Task: estimate the ωB97X-V result for an intermediate in the gas-phase ligand-exchange reaction Co(CH2CHCH2)(CO)3 + AlH3 → CoH(CO)3 + AlH2(CH2CHCH2) (singlet, not on the pathway, new bonds present alongside those to be cleaved).
Answer: aluminum–carbon distance for the bond that the reaction forms 2.30 Å and MBO(Al–C) for the bond formed during the reaction 0.74

Task: estimate the ωB97M-V/SMD//B3LYP-D4 with 12 explicit outer waters and a learned potential's vibrations result for the aqueous conversion of [MoO2(C2H2O3)(OH)(H2O)]⁻ (octahedral, singlet, ligand bound by 1 alcohol O and 1 carboxyl O) to [MoO2(C2H2O3)(OH)]⁻ (square pyramidal, singlet, ligand bound by 1 alcohol O and 1 carboxyl O) (balanced by liquid water; ligand, in any protonation state: glycolate) (remark: not checked against measurements; unsure by about 10 kJ/mol).
Answer: ΔG°(25 °C) 6.0 kJ/mol

Q: What does PBEsol ΔSCF on r2SCAN+rVV10 geometries give for a C atom (bonded to H and 2 C, and to N of the surface) of intact adsorbed RuCp2 on clean β-Si3N4(0001) surface (adsorbate coverage of 0.67 per nm²) (remark: its lab check passed, but had no case like this; the surface is metastable, as it has a lower form; partly dissociated, with a bond stretched by over 18%)?
A: The C 1s core-electron binding energy (CEBE) from the adsorbate-free substrate's vacuum level on a scale anchored to one measured line is 291.56 eV.

Q: What does DFT-r2SCAN give for wurtzite GaN co-doped with Be (16.7% of cation sites) and Ti (16.7% of cation sites) (fully relaxed Ga32Be8Ti8N48 supercell, one special quasi-random structure) (remark: the same calculation in r2SCAN+rVV10 missed its lab check)?
A: The ε∞ perpendicular to c is 5.93 and the electronic contribution-only relative permittivity ε∞,33, 3 ∥ c is 6.19.

Q: What does harmonic transition-state theory on r2SCAN+rVV10//rev-vdW-DF2 give for BH2F* → BHF* + H* on Ru(0001) (remark: the same calculation in rev-vdW-DF2 missed its lab check on barriers; a reactant or product has no intact minimum)?
A: The log10 of the fraction of gas-phase collisions with the surface that lead to reaction at 300 °C is 0.0.

Task: estimate the r2SCAN+rVV10 result for CF2 adsorbed on α-cristobalite SiO2(101) with 4.9 single silanols per nm² (coverage 0.61 per nm², reacted: CHOF2 (with OH from the surface, on Si)) (remark: this method missed its lab check; other products may be lower).
Answer: adsorption energy with surface reaction, referenced to the gas-phase molecule (exothermic negative) -1.65 eV

Q: What does r2SCAN + T-matrix and Boltzmann transport give for Sn on Ga's site in zinc-blende GaP (space group F-43m) (charge +1, no free-carrier scattering, 1e20 defects/cm³) (remark: this method missed its lab check on dopants that give free carriers)?
A: The average phonon-defect scattering rate at 0.5 THz due to the mass difference only is 0.0047 ns⁻¹, the average phonon-defect scattering rate at 1 THz due to the mass difference only is 0.093 ns⁻¹, the average phonon-defect scattering rate at 1.5 THz due to the mass difference only is 0.72 ns⁻¹, the average phonon-defect scattering rate at 2 THz due to the mass difference only is 5.2 ns⁻¹ and the average phonon-defect scattering rate at 3 THz due to the mass difference only is 32 ns⁻¹.

Task: estimate the PBEsol ΔSCF on r2SCAN+rVV10 geometries result for a surface Co atom (bonded to 9 Co, and to S of the adsorbate; 0.1 Å above the adsorbate-free surface's top heavy atom) beside reacted H2S (split into S (on Co) and 2 × H (on Co)) on bare Co(0001) (coverage 1.19 per nm²) (remark: other products may be lower; about the mean of a spin-split line).
Answer: Co 2p3/2 core-level shift with respect to the substrate line -0.05 eV

Task: estimate the rev-vdW-DF2 result for the overall ALD reaction MoCl4(g) + 2 CH3CH2OH(g) → Mo(s) + 2 CH3CHO(g) + 4 HCl(g) (remark: this method missed its lab check, putting depositions too far uphill).
Answer: electronic energy change of the reaction, ΔE 2.23 eV, Gibbs free energy of reaction at 200 °C and 1 bar partial pressure of each gas -0.16 eV, Gibbs free energy of reaction at 300 °C and 1 bar partial pressure of each gas -0.55 eV and Gibbs free energy of reaction at 400 °C and 1 bar partial pressure of each gas -0.95 eV

Task: estimate the DFT-r2SCAN result for Mo at the coincidence interface of Ru(0001) with Ti-terminated TiN(111) (one solute atom per 1.01 nm², matched at 16:13 surface cells, rotated by 13.9°, TiN strained by 0.3% and 0.3%) (remark: not checked against measurements; an idealized interface, with no sites tried inside the TiN; the conductor would break within itself first).
Answer: fracture-surface segregation energy of a solute in Ru, from a bulk substitutional site to the Ru fracture surface, negative if bound -0.41 eV

Q: What does harmonic transition-state theory on RPBE//rev-vdW-DF2 give for the splitting of CH3CH(CH3)NC(CH2)NCH(CH3)CH3* into CH3CH(CH3)NCCH2* and CH3CH(CH3)N* on the NiSi2(111) surface with silicon as the outermost layer?
A: The log₁₀ of the forward rate constant kf (s⁻¹) at 200 °C is 5.7, the log₁₀ of the forward rate constant kf (s⁻¹) at 300 °C is 7.1, the log₁₀ of the forward rate constant kf (s⁻¹) at 400 °C is 8.1 and the log10(k_rev/s⁻¹) at 300 °C, per site at unit coverages is 9.9.

Q: What does HISS give for Ba on Hf's site in monoclinic HfO2 (space group P21/c) (net spin 0 μB at charge 0 and 1 μB at charge -1) (remark: a lower electronic state was found; one charge is never the lowest (negative U); the carrier changes its orbital on the way; from an extrapolated curve; such barriers missed their lab check, and real ones can be far lower)?
A: The classical electron-capture energy barrier from the crossing of the configuration-coordinate curves, initial charge 0 is 0.00 eV.

Task: estimate the PBE0-D3(BJ)//ωB97X-D3(BJ) result for the gas-phase dissociative electron attachment e⁻ + tBuCHO → CH3C(CH2)(CH3)CHO + H⁻ (parent molecule: 2,2-dimethylpropanal) (remark: not checked against measurements).
Answer: 0 K thermochemical threshold energy 3.56 eV

Task: estimate the rev-vdW-DF2 result for the reaction Mo(cyclo[CCHCHCHCH])(Cp)* → Mo(Cp)* + cyclo[CCHCHCHCH]* on Si-terminated Mo3Si(110) (remark: this method puts whole depositions too far uphill).
Answer: reaction energy at infinite separation of the adsorbed species -0.24 eV

Q: What does transition-state theory with Eckart tunneling on r2SCAN-D4//ωB97X-D3(BJ) give for the gas-phase protolysis MoCl5 + CH3OH → Mo(CH3O)Cl4 + HCl (remark: the same calculation in ωB97M-V missed its lab check on rates)?
A: The log10(k∞/cm³ molecule⁻¹ s⁻¹) at 100 °C is -13.1, the log10(k∞/cm³ molecule⁻¹ s⁻¹) at 200 °C is -13.4, the log10(k∞/cm³ molecule⁻¹ s⁻¹) at 300 °C is -13.5 and the log10(k∞/cm³ molecule⁻¹ s⁻¹) at 400 °C is -13.6.

Q: What does DFT-r2SCAN give for ZrNiSi (space group Pnma, orthorhombic) (r²SCAN meta-GGA geometry, axes labelled c, a, b from longest to shortest)?
A: The product of bulk resistivity and electron mean free path for current along a, with constant mean free path is 125 ×10⁻¹⁶ Ω m², the ρλ along the b axis at constant λ is 74.1 ×10⁻¹⁶ Ω m², the c-axis ρ₀λ figure of merit in the constant-mean-free-path approximation is 87.9 ×10⁻¹⁶ Ω m² and the ratio λ/⟨σ⟩ of mean free path to direction-averaged conductivity (constant λ) is 91.2 ×10⁻¹⁶ Ω m².